alpha-alumina, molybdenum on the aluminum site, charge 0, spin 3/2, about C3 symmetry, nucleus: Al with 6 O at 1.85 to 2.00 Å, 3.53 Å from the atom with the most spin, mean of 3 alike
functional: r2SCAN on HSE06 geometries
²⁷Al quadrupolar coupling constant: -4.10 MHz
spin density integrated over the atom's Voronoi cell: 0.005 electrons

AlN (aluminum nitride), defect pair of zinc on the aluminum site and a vacancy on the aluminum sublattice, charge 0, spin 1, about Cs symmetry, nucleus: Al with 4 N at 1.84 to 1.89 Å, 1.89 Å from the atom with the most spin, mean of 2 alike
functional: HSE06
remark: the ground state is unsure; may be spin-contaminated
²⁷Al quadrupolar coupling constant: 4.61 MHz
asymmetry parameter η: 0.89
spin density integrated over the atom's Voronoi cell: 0.001 electrons
PAW-sphere s spin population of the atom: -0.003 electrons
PAW-sphere p spin population of the atom: -0.005 electrons
d-projected spin magnetization within the atom's PAW sphere: 0.004 electrons

tetragonal rutile tin dioxide, defect pair of aluminum on the tin site and aluminum on the tin site, charge -1, spin 1/2, about Cs symmetry, nucleus: Al with 6 O at 1.89 to 2.11 Å, part of the defect, 2.11 Å from the atom with the most spin
functional: r2SCAN on HSE06 geometries
²⁷Al quadrupolar coupling constant: -3.24 MHz
spin density integrated over the atom's Voronoi cell: -0.008 electrons

zircon (ZrSiO4), defect pair of aluminum on the silicon site and a vacancy on the oxygen sublattice, charge 0, spin 1/2, about Cs symmetry, nucleus: Al with 3 O at 1.71 to 1.72 Å, part of the defect and with the most spin
functional: r2SCAN on HSE06 geometries
²⁷Al quadrupolar coupling constant: 13.4 MHz
spin density integrated over the atom's Voronoi cell: 0.392 electrons